{"compound": "B2 VMn", "method": "r²SCAN", "minimum V–Mn interatomic distance [Å]": 2.58}
{"compound": "tetragonal Ni9Al3C", "space_group": "P4/mmm, #123", "method": "r²SCAN", "minimum Ni–C interatomic distance [Å]": 1.84, "minimum Ni–Al interatomic distance [Å]": 2.44, "closest Ni–Ni contact distance [Å]": 2.47}
{"compound": "lanarkite-type Pb2O(SeO4)", "method": "r²SCAN", "minimum Se–O interatomic distance [Å]": 1.65, "minimum Pb–O interatomic distance [Å]": 2.29}
{"compound": "cubic ZrNbMoIr", "space_group": "F-43m, #216", "method": "r²SCAN", "minimum Nb–Ir interatomic distance [Å]": 2.81, "minimum Nb–Mo interatomic distance [Å]": 2.81, "minimum Zr–Mo interatomic distance [Å]": 2.81}
{"compound": "trigonal Bi3PoCl7", "space_group": "P3m1, #156", "method": "r2SCAN+rVV10", "minimum Bi–Cl interatomic distance [Å]": 2.73, "minimum Bi–Po interatomic distance [Å]": 3.08}
{"compound": "hexagonal Ti4GaSnC2", "space_group": "P-6m2, #187", "method": "r²SCAN", "minimum Ti–C interatomic distance [Å]": 2.12, "minimum Ti–Ga interatomic distance [Å]": 2.82, "minimum Ti–Sn interatomic distance [Å]": 2.95}
{"compound": "La8Au2Zn", "space_group": "C2/m", "method": "r²SCAN", "minimum La–Au interatomic distance [Å]": 2.98, "minimum La–Zn interatomic distance [Å]": 3.17}
{"compound": "hexagonal SrRh6SiBi3", "space_group": "P-6m2, #187", "method": "r²SCAN", "minimum Rh–Si interatomic distance [Å]": 2.44, "minimum Rh–Bi interatomic distance [Å]": 2.71, "minimum Sr–Bi interatomic distance [Å]": 3.23}
{"compound": "orthorhombic SrSbO2Cl", "space_group": "Cmcm, #63", "method": "r²SCAN", "minimum Sb–O interatomic distance [Å]": 2.08, "minimum Sr–O interatomic distance [Å]": 2.55, "minimum Sr–Cl interatomic distance [Å]": 3.11}
{"compound": "trigonal K3CdCr2Cl9", "space_group": "P-3m1, #164", "method": "r2SCAN+U+rVV10", "minimum Cr–Cl interatomic distance [Å]": 2.46, "minimum Cd–Cl interatomic distance [Å]": 2.58, "minimum K–Cl interatomic distance [Å]": 3.51}
{"compound": "Rb3Eu(PO4)2", "space_group": "P-3m1", "method": "r²SCAN", "minimum P–O interatomic distance [Å]": 1.51, "minimum Eu–O interatomic distance [Å]": 2.31, "minimum Rb–O interatomic distance [Å]": 2.71}
{"compound": "monoclinic MgZn2TeO6", "space_group": "C2/c, #15", "method": "r²SCAN", "minimum Te–O interatomic distance [Å]": 1.90, "minimum Zn–O interatomic distance [Å]": 1.92, "minimum Mg–O interatomic distance [Å]": 1.99}
{"compound": "TaO(PO4)", "space_group": "Cc", "method": "r²SCAN", "minimum P–O interatomic distance [Å]": 1.52, "minimum Ta–O interatomic distance [Å]": 1.88}
{"compound": "orthorhombic AgNiPtO4", "space_group": "Imma, #74", "method": "r2SCAN+U", "minimum Ni–O interatomic distance [Å]": 1.97, "minimum Pt–O interatomic distance [Å]": 2.01, "minimum Ag–O interatomic distance [Å]": 2.18}
{"compound": "monoclinic GeO2", "space_group": "C2, #5", "method": "r²SCAN", "minimum Ge–O interatomic distance [Å]": 1.73}
{"compound": "tetragonal Au4In2BiSb", "space_group": "I4/mmm, #139", "method": "r²SCAN", "minimum Au–Sb interatomic distance [Å]": 2.82, "minimum Au–Bi interatomic distance [Å]": 2.87, "minimum Au–In interatomic distance [Å]": 2.87}
{"compound": "TiCu7Al5", "space_group": "Imm2", "method": "r²SCAN", "closest Cu–Cu contact distance [Å]": 2.42, "minimum Cu–Al interatomic distance [Å]": 2.47, "minimum Ti–Al interatomic distance [Å]": 2.82}
{"compound": "RbNaTcF6", "space_group": "P-31c", "method": "r²SCAN", "minimum Tc–F interatomic distance [Å]": 1.94, "minimum Na–F interatomic distance [Å]": 2.30, "minimum Rb–F interatomic distance [Å]": 2.81}
{"compound": "tetragonal Ti8Rh3Pd", "space_group": "P4/mmm, #123", "method": "r²SCAN", "minimum Ti–Rh interatomic distance [Å]": 2.68, "minimum Ti–Pd interatomic distance [Å]": 2.73}
{"compound": "triclinic C18H10Cl2", "space_group": "P-1, #2", "method": "r2SCAN+rVV10", "minimum C–H interatomic distance [Å]": 1.08, "closest C–C contact distance [Å]": 1.36, "minimum C–Cl interatomic distance [Å]": 1.74}
{"compound": "monoclinic C16H15BrN2O2", "space_group": "Cc, #9", "method": "r2SCAN+rVV10", "minimum H–N interatomic distance [Å]": 1.01, "minimum C–H interatomic distance [Å]": 1.08, "minimum C–O interatomic distance [Å]": 1.23, "minimum C–N interatomic distance [Å]": 1.34, "closest C–C contact distance [Å]": 1.38, "minimum C–Br interatomic distance [Å]": 1.90}
{"compound": "ZnMnO3", "space_group": "C2/m", "method": "r2SCAN+U", "minimum Mn–O interatomic distance [Å]": 1.90, "minimum Zn–O interatomic distance [Å]": 2.05}
{"compound": "Tl3Pr2DyTe6", "space_group": "C2/m", "method": "r2SCAN+rVV10", "minimum Dy–Te interatomic distance [Å]": 3.09, "minimum Pr–Te interatomic distance [Å]": 3.19, "minimum Tl–Te interatomic distance [Å]": 3.42}
{"compound": "Ca2CuWO6", "space_group": "P21/c", "method": "r²SCAN", "minimum W–O interatomic distance [Å]": 1.91, "minimum Cu–O interatomic distance [Å]": 1.93, "minimum Ca–O interatomic distance [Å]": 2.32}
{"compound": "BaCuGa6", "space_group": "P4/mmm", "method": "r²SCAN", "closest Ga–Ga contact distance [Å]": 2.57, "minimum Cu–Ga interatomic distance [Å]": 2.58, "minimum Ba–Ga interatomic distance [Å]": 3.41}
{"compound": "K5BaNbAs4", "space_group": "Cc", "method": "r2SCAN+rVV10", "minimum Nb–As interatomic distance [Å]": 2.48, "minimum Ba–As interatomic distance [Å]": 3.30, "minimum K–As interatomic distance [Å]": 3.30}
{"compound": "trigonal CuAsTeO6", "space_group": "P-31c, #163", "method": "r2SCAN+U", "minimum As–O interatomic distance [Å]": 1.85, "minimum Te–O interatomic distance [Å]": 1.94, "minimum Cu–O interatomic distance [Å]": 2.28}
{"compound": "monoclinic TlAg2CoF8", "space_group": "P2/m, #10", "method": "r2SCAN+U", "minimum Co–F interatomic distance [Å]": 1.83, "minimum Tl–F interatomic distance [Å]": 2.10, "minimum Ag–F interatomic distance [Å]": 2.40}
{"compound": "TaV", "space_group": "P63/mmc", "method": "r²SCAN", "closest V–V contact distance [Å]": 2.46, "minimum Ta–V interatomic distance [Å]": 2.58}
{"compound": "rhombohedral Rb4Y3PuO8", "space_group": "R-3m, #166", "method": "r2SCAN+U", "minimum Y–O interatomic distance [Å]": 2.31, "minimum Pu–O interatomic distance [Å]": 2.38, "minimum Rb–O interatomic distance [Å]": 2.89}
{"compound": "MnGe4Se5", "space_group": "I4", "method": "r²SCAN", "minimum Ge–Se interatomic distance [Å]": 2.57, "minimum Mn–Se interatomic distance [Å]": 2.71}
{"compound": "triclinic IrTeSe2", "space_group": "P1, #1", "method": "r²SCAN", "closest Se–Se contact distance [Å]": 2.43, "minimum Ir–Se interatomic distance [Å]": 2.48, "minimum Te–Se interatomic distance [Å]": 2.59}